At the PBEsol level, the neutral La self-interstitial (La_i) in La8SiSb5 in I-4 (28-atom host supercell, chemical potentials taken from the elemental phases) shows a defect formation enthalpy ΔH_f of 1.93 eV.
According to LDA, a sheet of GeSeTe in P3m1 (1 layer) has a cleavage energy E_cl of 0.30 J m-2.
At the PET-OMat-S (machine-learned potential) level, SnAg8 in I4/mmm shows a shear modulus (VRH average) of 18.82 GPa, a modulus of elasticity (Hill average) of 52.46 GPa, a c11 of 118.3 GPa, a c12 of 50.22 GPa, a c13 of 77.36 GPa and a c33 of 92.26 GPa.
According to HSE12, the (101) surface of MgIn2Se4 in I-42m (20.7 Å film) has a theoretical E_gap of 2.12 eV.
According to r2SCAN, IrAsTe in Pca21 has a conduction-band effective mass of 0.79 m_0.
According to MACE-MPA-0+D3(BJ) (machine-learned potential), MoWSSe3 in P2/m has a heat of formation of -0.72 eV atom⁻¹.
At the PBEsol level, Ni2CuIn in I-4m2 shows a bulk modulus B of 164 GPa.
At the LDA level, Zr4Sc in C2/m shows a density of electronic states g(E) within roughly 0.4 eV on either side of the Fermi level of 1.489 states/eV per atom.
According to PBEsol, O on the F site (O_F) (site 2 of 3) in Pd2F5 in P-1 (site fraction 1/20) has a density of electronic states g(E) within roughly 0.4 eV on either side of the Fermi level of 0.539 states/eV per atom.
According to SG4, W on the Cu site (W_Cu) in chalcopyrite InCuSe2 in I-42d (10% W doping) has a theoretical energy gap between occupied and unoccupied states of 0.000 eV.
According to r2SCAN, In on the Ru site (In_Ru) in RuB2 in Pmmn (site fraction 1/8) has a ΔE_sub of 5.18 eV.
At the r2SCAN level, Ca on the Zn site (Ca_Zn) in chalcopyrite SnZnAs2 (site fraction 1/8) shows a ΔE_sub of -0.56 eV.